DFT results

r²SCAN+rVV10 gives the band of the rock of CH3 bonded to Si (the highest in wavenumber of 4 such; 2 modes per cell) at the reacting site after the step N-H* + SiMe3(NMe2) → N-SiMe2(NMe2)* + CH4 on β-Si3N4(0001) surface terminated with 6.0 NH2 and 6.0 NH per nm² (cell area 1.5 nm²) (remark: such values missed their lab check in r2SCAN+rVV10; the product may have lower forms) a harmonic wavenumber of the band's lowest mode of 843 cm-1 and a harmonic wavenumber of the band's highest mode of 855 cm-1. r²SCAN+rVV10 predicts that the band of the torsion of OH bonded to Ga (mixed with the skeletal bend at NH bonded to three Ga; 6 modes per cell) on GaN(10-10) with OH and H coadsorbed one per site on all first-layer Ga and N atoms respectively (cell area 1.0 nm²) (remark: less sure, as it couples to atoms that were held) has a harmonic wavenumber of the band's lowest mode of 486 cm-1 and a harmonic wavenumber of the band's highest mode of 502 cm-1.